Calculations on delafossite RhPdO2 with r2SCAN meta-GGA yield a r2SCAN electron-phonon resistivity at room temperature in the lowest-resistivity direction of 9.02 μΩ-cm.
Calculations on MgPd6Pb (space group Fm-3m) with r2SCAN meta-GGA yield a r2SCAN electron-phonon resistivity at room temperature in the lowest-resistivity direction of 17.79 μΩ-cm, a ratio of the largest to the smallest principal resistivity calculated with r2SCAN of 1, an electrical resistivity due to phonon scattering at 77 K, calculated with Ziman's formula and the r2SCAN functional of 3.49 μΩ-cm, a r2SCAN relative temperature coefficient of the electron-phonon resistivity, d(ln ρ)/dT, at room temperature of 0.35 % per K, a τ_Drude(300 K) of 16.9 fs and a r2SCAN plasma frequency of 4.04 eV.